Computed values

Task: estimate the PBEsol result for Zr₂Ni₂In (Cmmm) (remark: without LO-TO splitting).
Answer: highest phonon wavenumber at q = 0 (without LO–TO splitting) 261 cm^-1

Q: What does PET-OMAD-S+D3(BJ) (machine-learned potential) give for Hf₂ZrSnS₈ (Pm) (remark: without LO-TO splitting)?
A: The highest phonon wavenumber at q = 0 (without LO–TO splitting) is 335 cm^-1.

Q: What does PBEsol give for PbSn₂Se₂Te (P3m1) (remark: without LO-TO splitting)?
A: The highest phonon wavenumber at q = 0 (without LO–TO splitting) is 149 cm^-1.

Q: What does PET-OMAD-S (machine-learned potential) give for BaCaZn (P4/nmm) (remark: without LO-TO splitting)?
A: The highest phonon wavenumber at q = 0 (without LO–TO splitting) is 163 cm^-1.

Q: What does MACE-MPA-0 (machine-learned potential) give for Sc2Co2Si (Immm) (remark: without LO-TO splitting)?
A: The highest phonon wavenumber at q = 0 (without LO–TO splitting) is 326 cm^-1.

Task: estimate the SevenNet-l3i5 (machine-learned potential) result for ScAu2Zn2Ga (P-3m1) (remark: without LO-TO splitting).
Answer: highest phonon wavenumber at q = 0 (without LO–TO splitting) 201 cm^-1

Q: What does SevenNet-l3i5 (machine-learned potential) give for HgZn₄S₃Te₂ (R3m) (remark: without LO-TO splitting)?
A: The highest phonon wavenumber at q = 0 (without LO–TO splitting) is 299 cm^-1.

Task: estimate the PBEsol result for TaMn₄Al₃ (P4/mmm) (remark: without LO-TO splitting).
Answer: highest phonon wavenumber at q = 0 (without LO–TO splitting) 337 cm^-1